HSE06 on r2SCAN geometries predicts that an O atom (bonded to 1 Ga and 2 Zn; 3.33 Å from the defect) at an O vacancy holding two H (charge +2; as one H on metal and a hydroxyl; the missing O was bonded to 2 In and 2 Ga; nearest metals Ga at 1.8 Å, In at 2.0 Å, Ga at 2.4 Å, In at 2.6 Å and In at 3.7 Å) in amorphous InGaZnO4 cooled from the melt at 270 K/ps (remark: such values missed their lab check; a learned potential made the glass) has a C_Q(¹⁷O) of 5.77 MHz.